| Formula | System | Theory | Remark | Minimum bond distance r_min(N–N) [Å] | Longest N–N bond [Å] | Δz above the uppermost heavy atom of the adsorbate-free surface [Å] |
|---|---|---|---|---|---|---|
| SiO2 (amorphous, Si-CH3 coverage 4.1 nm⁻²) | N atom (in a molecule with no bond to the surface; bonded to 2 N) of intact adsorbed benzotriazole, θ = 0.69 nm⁻² | r2SCAN+rVV10 | one small patch, and a learned potential made the glass | 1.29 | 1.35 | -1.7 |